{"formula": "anatase titanium dioxide", "sg": "I4₁/amd", "xc": "PBEsol", "calculated smallest direct gap [eV]": 2.440, "experimental value": "smallest direct gap = 3.5 eV (anatase)"}
{"formula": "GdPd2In", "sg": "Fm-3m", "case": "(110) surface, 7.1 Å film", "xc": "HSE06", "work function [eV]": 3.43}